First-principles data

We ran DFT (r2SCAN) on Be1 Ru7 Ti6 in R-3 and found that its average energy of a set of vacancies is 3.04 eV.
When Ge3 Sc5 in P6_3/mcm is calculated with DFT (r2SCAN), the average energy of a set of vacancies is 1.89 eV.
When La1 Ru1 Si3 in I4mm is calculated with DFT (LDA), the average energy of a set of vacancies is 2.23 eV.
When Cu5 Sc3 in P4/mmm is calculated with DFT (PBEsol), the average energy of a set of vacancies is 1.45 eV.
When C15 TiFe2 is calculated with DFT (r2SCAN), the average energy of a set of vacancies is 2.60 eV.
We ran DFT (r2SCAN) on As2 Ni4 Sc1 in P4_2/mnm and found that its average energy of a set of vacancies is 1.06 eV.
We ran DFT (r2SCAN) on Ca3Mg4Si4 in Immm and found that its average energy of a set of vacancies is 1.05 eV.
When Co2 Sc1 Si2 Zr1 in Pmn2_1 is calculated with DFT (r2SCAN), the average energy of a set of vacancies is 2.54 eV.
We ran DFT (r2SCAN) on Mg1 Pt2 Sc1 in Fm-3m and found that its average energy of a set of vacancies is 1.27 eV.
We ran DFT (r2SCAN) on PtGe2 in Fm-3m and found that its average energy of a set of vacancies is 0.49 eV.
When Mn1 Ni1 in Imma is calculated with DFT (r2SCAN), the average energy of a set of vacancies is 1.32 eV.
When Mn1 Ni3 in P6_3/mmc is calculated with DFT (r2SCAN), the average energy of a set of vacancies is 1.79 eV.